| formula | space group | method | remark | computed energy gap [eV] | observed |
|---|---|---|---|---|---|
| LuAg16B15Se32 | I-4 | r2SCANh | - | 2.49 | - |
| CdZnGe2Sb4 | I-4 | HSE06 | - | 0.33 | - |
| Sr9Sn3N2 | P-3m1 | HSE06 | - | 0.00 | - |
| BaCaGa4O8 | Imm2 | G0W0 with spin-orbit coupling | - | 5.77 | - |
| Nd6Ge3S14 | P3 | HSE06 | 4f levels left out | 1.77 | - |
| PbMg7Zn4O12 | P3m1 | r2SCANh | - | 2.42 | - |
| lanthanum dititanate | Cmc21 | r²SCAN | - | 3.29 | La2Ti2O7 (monoclinic perovskite, P21): band gap = 3.8 eV |
| BaSr2(PO4)2 | R-3m | DD-r2SCANH with spin-orbit coupling | - | 9.32 | - |
| Sr3Zr2O7 | Ccce | HSE06 | - | 5.46 | - |
| K2AgNbS4 | Fddd | DD-RSH-CAM with spin-orbit coupling | - | 4.04 | - |
| RbSbClF3 | Pbca | G0W0 with spin-orbit coupling | - | 7.34 | - |
| Sr5Mo2N7 | P-1 | HSE06 | - | 2.09 | - |
| In3SbO7 | Cmcm | HSE06 | - | 2.34 | - |
| Ag2ZnIn2S5 | Cm | DD-r2SCANH with spin-orbit coupling | - | 1.53 | - |
| Cd3ZnTe4 | I-42m | QSGW | - | 2.23 | - |
| Mg2ZnS3 | Cmc21 | HSE06 | - | 4.24 | - |
| Ba3Al3N5 | P-1 | G0W0 with spin-orbit coupling | - | 3.04 | - |
| CaLa3Te4 | Cmmm | LDA | - | 0.00 | - |
| Ba3La4O9 | Cc | HSE06 | - | 5.14 | - |
| CeHf7O16 | P-1 | HSE06 | - | 3.83 | - |
| Sc5S7 | C2/m | r²SCAN | - | 0.00 | - |
| Ge2BSb | I-42d | HSE06 | - | 0.25 | - |
| TbP3S6 | P21/m | HSE06 | 4f levels left out | 0.96 | - |
| BaTe3 | P-421m | r2SCANh | - | 1.61 | - |